DFT results

## KLi3Br4 (space group Pm-3m)
PBE+D3 results
remark: doubtful: the cell and its end members may not have kept one structure
energy of mixing from LiBr and KBr in the Fm-3m structure: 144.2 meV/atom